Calculated properties

Crystal  Symmetry  Method  Modulus of elasticity in shear [GPa]  Young modulus [GPa]
monoclinic Mg6TaSb2N9  #12  r2SCAN  137  326
tetragonal MgHg2CdGe2Si2P8  #81  r2SCAN  40  104
CsUVO6  P21/c  r2SCAN  21  54
monoclinic Lu3BiS6  #11  r²SCAN+rVV10  22  55